Calculated properties

r2SCAN+rVV10 run on bare Si(100), with buckled dimers (p(2×2)), surface Si atom (bonded to 3 Si, and to C of the adsorbate; 0.4 Å below the adsorbate-free surface's top heavy atom; one of 2 alike) beside intact adsorbed CF2, coverage 0.85 per nm² finished: smallest bonded Si–Si distance = 2.35 Å, longest Si-Si bond distance = 2.37 Å, Si–C bond length to the adsorbate = 1.96 Å